First-principles data

We ran DFT (r2SCAN) on a (116)-oriented surface of ZnGa3Al2As6 (P-4m2, #115) and found that its specific surface energy is 0.7 J/m².
When a (112)-oriented surface of tetragonal Sr2MgTeO6 is calculated with DFT (r2SCAN), the specific surface energy is 1.4 J/m².
When a (0001)-oriented surface of LiH (P63/mmc, #194) is calculated with DFT (r2SCAN), the specific surface energy is 0.3 J/m².
When a (001)-oriented surface of BiGeTe3 (Cmc21, #36) is calculated with r2SCAN+rVV10, the specific surface energy is 0.1 J/m².
We ran DFT (r2SCAN) on a (10-14)-oriented surface of AgBiTi2O6 (R3, #146) and found that its specific surface energy is 0.9 J/m².
When a (11-1)-oriented surface of X2-Y2SiO5 (C2/c, #15) is calculated with DFT (r2SCAN), the specific surface energy is 1.3 J/m².
When a (101)-oriented surface of chalcopyrite CdSiAs2 is calculated with DFT (r2SCAN), the specific surface energy is 0.8 J/m².
We ran r2SCAN+rVV10 on a (11-1)-oriented surface of InGeTe2 (P21/c, #14) (remark: perhaps lowered by a distortion) and found that its specific surface energy is 0.3 J/m².
We ran DFT (r2SCAN) on the (105) surface of HoRhGe2 (Immm) and found that its specific surface energy is 1.2 J/m².
We ran r2SCAN+U on a (310)-oriented surface of Zn10Ni3O16 (C2/m, #12) (without spin polarization) (remark: may be polar) and found that its specific surface energy is 1.1 J/m².
When a (10-1)-oriented surface of TiTaO3N (P21/c, #14) is calculated with DFT (r2SCAN), the specific surface energy is 1.4 J/m².
When the (11-22) surface of NiAs-type MgPo (P63/mmc) is calculated with r2SCAN+rVV10, the specific surface energy is 0.5 J/m².
We ran DFT (r2SCAN) on a (0001)-oriented surface of CaNiAl4Ge2 (R-3m, #166) (without spin polarization) and found that its specific surface energy is 1.1 J/m².
When the (01-13) surface of Li2Ga2Nb2O9 (P-3c1) is calculated with DFT (r2SCAN), the specific surface energy is 1.0 J/m².
We ran r2SCAN+rVV10 on the (100) surface of Ba3Bi4O12 (Im-3m) and found that its specific surface energy is 0.9 J/m².
When the (10-3) surface of Sc4TiTaMo4C10 (P2/m) (another cut) is calculated with DFT (r2SCAN), the specific surface energy is 2.1 J/m².
When a (001)-oriented surface of MgAuZn (P4/nmm, #129) is calculated with DFT (r2SCAN), the specific surface energy is 0.8 J/m².
When a (01-12)-oriented surface of TiV2O3 (P-3m1, #164) is calculated with DFT (r2SCAN), the specific surface energy is 1.3 J/m².
We ran DFT (r2SCAN) on the (20-21) surface of Sc2Tc3Ru (P63/mmc) and found that its specific surface energy is 2.5 J/m².
We ran DFT (r2SCAN) on a (10-1)-oriented surface of Cu2ZrTe2Se (C2/m, #12) and found that its specific surface energy is 0.3 J/m².
When a (0001)-oriented surface of Hf3VB8 (P6/mmm, #191) is calculated with DFT-LDA, the specific surface energy is 4.0 J/m².
When a (01-12)-oriented surface of delafossite LuAgO2 is calculated with DFT (r2SCAN), the specific surface energy is 0.8 J/m².
We ran r2SCAN+rVV10 on a (10-1)-oriented surface of CsW2(NO2)F14 (P-1, #2) (remark: perhaps lowered by a distortion) and found that its specific surface energy is 0.2 J/m².
When a (100)-oriented surface of Li3NiIr5Zn (Cm, #8) (without spin polarization) is calculated with DFT (PBEsol), the specific surface energy is 1.8 J/m².